First-principles data

According to DFT (PBE), a neutral titanium vacancy in TiN in No. 139 (+3% biaxial strain in the (001) plane, 32-atom supercell) has a mean outward shift of the defect site's first shell of neighbours of 0.059 Å and a largest shift of a host atom of 0.075 Å.
At the DFT (PBE) level, a neutral niobium vacancy in BNbO₄ in No. 141 (supercell of 36 atoms) shows a mean outward shift of the defect site's first shell of neighbours of 0.103 Å and a largest shift of a host atom of 0.112 Å.
According to DFT (LDA), a neutral selenium vacancy (next to 2 Sc and 2 Zr) in Sc₂ZrAs₂Se₂ in No. 47 (supercell of 28 atoms) has a mean outward shift of the defect site's first shell of neighbours of 0.162 Å and a largest shift of a host atom of 0.164 Å.
According to DFT (PBE), a neutral lithium vacancy (site 3 of 5) in Li₅CuCl₆ in No. 156 (supercell of 36 atoms) has a mean outward shift of the defect site's first shell of neighbours of 0.172 Å and a largest shift of a host atom of 0.875 Å.
At the DFT (r2SCAN) level, a neutral Zr-on-Ti antisite (site 1 of 2) in ZrTi4N5 in C2/m (30-atom cell) shows a mean outward shift of the defect site's first shell of neighbours of 0.056 Å and a largest shift of a host atom of 0.064 Å.
At the DFT (r2SCAN) level, neutral aluminum on the ruthenium site in L21 TiRu₂Al (supercell of 32 atoms) shows a mean outward shift of the defect site's first shell of neighbours of 0.082 Å and a largest shift of a host atom of 0.091 Å.
At the DFT (r2SCAN) level, a neutral carbon vacancy (next to 3 C and 1 Ge) in GeC₇ in No. 215 (supercell of 64 atoms) shows a mean outward shift of the defect site's first shell of neighbours of -0.076 Å and a largest shift of a host atom of 0.763 Å.
At the DFT (PBEsol) level, a neutral cadmium vacancy in BeCdZn₂S₄ in No. 156 (supercell of 32 atoms) shows a mean outward shift of the defect site's first shell of neighbours of -0.250 Å and a largest shift of a host atom of 0.292 Å.